Simulation summary

* GeSe2 glass, one H2O molecule: transition-state theory on PBE0-D3(BJ) on r²SCAN+rVV10 geometries (remark: not checked against measurements; a learned potential made the glass; uncertain by an order of magnitude or more; a real film may be far more permeable; in some cells a lower path may be missing, or the top is approximate, as no saddle converged, or one of the path's saddles is unconfirmed, so the barrier may be too low) log10 of the permeability in mol/(m s Pa) (dilute gas, 200 °C, median over 5 cells) -15.4, log10 of the permeability in mol/(m s Pa) (dilute gas, 400 °C, median over 5 cells) -15.2